Simulation summary

Formula, Symmetry, System, Method, Remark, Isotropic component of the ¹⁷⁷Hf hyperfine tensor [MHz], Dipolar ¹⁷⁷Hf hyperfine coupling constant T (A∥ = a_iso + 2T) [MHz]
HfO2, Pca2_1, "N_O–Si_Hf pair, charge 0, spin 1/2, on the O site with 3 Hf at a mean 2.10 Å, about C1 symmetry, nucleus: Hf with 6 O at 2.11 to 2.29 Å and 1 N at 2.29 Å, 2.29 Å from the atom with the most spin", HSE, this charge is never the stable one; the electron may be partly the host's own; the isotropic part lacks core polarization, -23.1, -0.63